First-principles data

When He in an interstitial position (He_i) in Ti in P6_3/mmc (most stable site, He next to 3 Ti, He taken from He gas) is calculated with r2SCAN (remark: not checked against measurements), the solution energy (without zero-point energy) is 2.85 eV and the solution energy (with zero-point energy) is 2.96 eV.